Simulation summary

LDA gives the (110) surface of Ti3GaC (C2/m) (11.8 Å thick film) a work function Φ of 2.91 eV.
r2SCAN predicts that the (100) surface of Nb2Rh (I4/mcm) (12.4 Å thick film) has a work function Φ of 3.84 eV.
LDA gives the (110) surface of Ni2AgSi (P4/mmm) (3.9 Å thick film) a work function Φ of 4.88 eV.
LDA+U predicts that a slab cut parallel to the (10-10) plane of ordered Ba0.5Sr0.5 (roughly 11 Å in thickness, outermost Ba sites occupied by Eu) has a work function Φ of 2.66 eV.
r2SCAN+SOC gives the (110) surface of Rh2Pt3 (I4/mmm) (5.8 Å thick film) a work function Φ of 5.39 eV.
PBEsol predicts that the (001) surface of UWC2 (Pnma) (16.5 Å film) has a work function Φ of 4.86 eV.
PBEsol predicts that the (110) surface of Ti3Fe4Ga (P4/mmm) (8.2 Å thick film) has a work function Φ of 4.59 eV.
TM gives the (100) surface of PtCuAl4 (C2/m) (20.2 Å thick film) a work function Φ of 4.22 eV.
v2-sregTM predicts that substitutional Pb on the Sb site in a sheet of GeSbTe3 (1/8 substitution) has a work function Φ of 5.03 eV.
v2-sregTM gives the (001) surface of LaNi4In6 (I-42m) (14.2 Å thick film) a work function Φ of 4.34 eV.
PBEsol predicts that the (100) surface of SmNi2Ge2 (I4/mmm) (4.1 Å thick film) has a work function Φ of 3.97 eV.
PBEsol gives the (100) surface of ordered Mn2Ga0.5Al2.5 (C2/m) (11.8 Å thick film) a work function Φ of 4.55 eV.